DFT results

| Crystal | System | Method | Remark | Result |
|---|---|---|---|---|
| AlCpCl2 adsorbed on Al-terminated RuAl(100) | - | rev-vdW-DF2 | - | minimum bond length from adsorbed-species aluminum to surface ruthenium 2.46 Å; shortest adsorbate-surface Al-Al bond length 2.77 Å; minimum bond length from adsorbed-species chlorine to surface aluminum 2.40 Å; length of the Al–C bond in the adsorbed state 2.06 Å; longest intra-adsorbate C-C bond length 1.46 Å; length of the Al–Cl bond in the adsorbed state 2.35 Å |
| AlMe3 adsorbed on bare Ru(0001) | coverage 0.99 per nm², intact | vdW-DF2 | at best metastable, as a reacted form is lower in r2SCAN+rVV10 | min. d(Al–Ru), adsorbate Al to surface Ru 2.62 Å |